Task: estimate the PBEsol on HSE06 geometries result for Au on Si's site next to Ga on Si's site in diamond cubic Si [Fd-3m] (charge +1, spin 1/2, about Cs symmetry, nucleus: Si with 4 Si at 2.36 Å, 3.78 Å from the atom with the most spin).
Answer: net spin on the atom (in its Voronoi cell) 0.018 electrons

Task: estimate the r2SCAN on HSE06 geometries result for S on O's site next to Ta on Hf's site in monoclinic HfO2 [P21/c] (charge -1, spin 1, on the O site with 3 Hf at a mean 2.08 Å, about C1 symmetry, nucleus: Hf with 6 O at 2.03 to 2.26 Å and 1 S at 2.53 Å, 3.49 Å from the atom with the most spin).
Answer: net spin on the atom (in its Voronoi cell) 0.017 electrons

Task: estimate the DD-PBE0 on HSE06 geometries result for a pair made of Cd on the Ga site and a P vacancy in zinc-blende GaP (charge +1, spin 1/2, about Cs symmetry, nucleus: Ga with 3 P at 2.32 Å, with the most spin, mean of 2 alike) (remark: this charge is never the stable one).
Answer: net spin on the atom (in its Voronoi cell) 0.184 electrons

Task: estimate the r2SCAN on HSE06 geometries result for a pair made of Ga on the Zr site and Nb on the Zr site in monoclinic ZrO2 (charge -1, spin 1/2, about C1 symmetry, nucleus: O with 1 Nb at 2.00 Å and 2 Zr at 2.10 to 2.14 Å, 2.0 Å from the atom with the most spin).
Answer: net spin on the atom (in its Voronoi cell) 0.023 electrons

Q: What does r2SCAN on HSE06 geometries give for a pair made of antisite Si on the C sublattice and Ti on the Si site in 4H-SiC (4H polytype, charge +1, spin 1/2, on the quasi-cubic site of C and the quasi-cubic site of Si, about C3v symmetry, nucleus: Si with 4 C at 1.88 to 2.00 Å, 6.66 Å from the atom with the most spin)?
A: The net spin on the atom (in its Voronoi cell) is 0.013 electrons.

Q: What does PBEsol on HSE06 geometries give for a pair made of Sc on the Al site and Ti on the Al site in wurtzite AlN [P63mc, hexagonal] (charge 0, spin 1/2, about Cs symmetry, nucleus: Ti with 4 N at 1.96 to 2.04 Å, part of the defect and with the most spin)?
A: The net spin on the atom (in its Voronoi cell) is 0.713 electrons.

Q: What does r2SCAN on HSE06 geometries give for a pair made of a substitutional Be dopant and a lattice vacancy in diamond (C) (charge -1, spin 1/2, about Cs symmetry, nucleus: C with 4 C at 1.53 to 1.54 Å, 2.43 Å from the atom with the most spin, mean of 2 alike)?
A: The net spin on the atom (in its Voronoi cell) is 0.033 electrons.

Task: estimate the r2SCAN on HSE06 geometries result for Cr on the La site in A-type La2O3 (charge -2, spin 5/2, about C1 symmetry, nucleus: La with 7 O at 2.35 to 2.95 Å, 3.37 Å from the atom with the most spin, mean of 2 alike) (remark: this charge is never the stable one; the ground state is unsure).
Answer: net spin on the atom (in its Voronoi cell) 0.026 electrons